Simulation summary

According to HSE06, the point defect Hg(Ga) in CaGa2As2 (calcium gallium arsenide) (space group P63/mmc, no. 194) (site fraction 1/28) (remark: doubtful: it includes the strain energy of another functional's geometry) has a substitution energy of 0.94 eV.

At the MACE-MPA-0 (machine-learned potential) level, the point defect Ti(Bi) in SrBi2O6 (strontium bismuth oxide) (space group P-31m, no. 162) (site fraction 1/6) shows a substitution energy of -5.41 eV.

According to MACE-MPA-0 (machine-learned potential), the point defect Al(Si) (site 1 of 6) in PdNi2Si3 (palladium nickel silicide) (space group P4mm, no. 99) (site fraction 1/24) has a substitution energy of -0.58 eV.

According to LDA, the point defect Mo(Si) in CdI2-type silicon(IV) sulfide (space group P-3m1, no. 164) (site fraction 1/9) (remark: doubtful: it includes the strain energy of another functional's geometry) has a substitution energy of 1.23 eV.

At the PBEsol level, the point defect H(O) (site 1 of 2) in dimagnesium silicate (space group P-3m1, no. 164) (site fraction 1/24) shows a substitution energy of 7.21 eV.

At the HSE06 level, the point defect Hf(Ca) (14-fold site) in intermetallic Ca3Pd2 (space group R-3, no. 148) (site fraction 1/18) shows a substitution energy of 0.37 eV.

According to LDA, the point defect Co(Al) in 2H delafossite copper aluminum dioxide (site fraction 1/8) (remark: doubtful: it includes the strain energy of another functional's geometry) has a substitution energy of 4.93 eV.

According to PBEsol, Se substituting for Te in stannite Cu2HgSiTe4 (space group I-42m) (1 in 16) has a substitution energy of -0.29 eV.

At the HSE06 level, the point defect In(Sn) in AgCuHgS4Sn (space group I-4, no. 82) (site fraction 1/4) (remark: doubtful: it includes the strain energy of another functional's geometry) shows a substitution energy of 0.30 eV.

At the r2SCAN-L level, the point defect Sn(Cr) (next to 4 Cr and 4 Ti) in intermetallic TiCr2Mn (space group F-43m, no. 216) (site fraction 1/16) (remark: doubtful: it includes the strain energy of another functional's geometry) shows a substitution energy of 0.98 eV.

At the r2SCAN level, the point defect La(Y) in intermetallic Y3Ni6Al2 (space group Im-3m, no. 229) (site fraction 1/12) shows a substitution energy of 0.68 eV.

According to BEEF-vdW, Zn substituting for Ge in L12 Ni3Ge (space group Pm-3m) (1 in 8) has a substitution energy of 0.68 eV.

At the r2SCAN level, P substituting for N in Ti3Ga2N (space group P4132) (1 in 4) shows a substitution energy of 1.87 eV.

According to r2SCAN, the point defect Zr(Sc) in intermetallic Sc2HfIn (space group P4/mmm, no. 123) (site fraction 1/16) has a substitution energy of 0.22 eV.

At the HSE06 level, As substituting for Nb in δ′-NbN (space group P63/mmc) (1 in 24) shows a substitution energy of 5.73 eV.

According to PBEsol, the point defect Ni(Mg) in zincblende magnesium selenide (site fraction 1/27) has a substitution energy of 3.32 eV.